DFT results

[r2SCAN] trigonal Al3La6S14 [P3, no. 143] (remark: the crystal is unstable): energy given off on taking up solid Al = 6.07 eV per Al atom